gas-phase ligand exchange Nb((CH3)3CN)(N(CH3)2)3 + SiH2I2 → Nb((CH3)3CN)(N(CH3)2)2I + SiH2IN(CH3)2 by ωB97X-D3(BJ) => newly formed Nb–I bond distance in product 1 2.69 Å, Nb-I Mayer BO (bond formed, product 1) 0.94, Hirshfeld charge of Nb in the first product 0.69 e, Si-N bond length in the second product (bond formed by the reaction) 1.70 Å, BO_Mayer(Si–N) of the new bond in product 2 1.20, partial atomic charge of silicon in the second product (Hirshfeld method) 0.32 e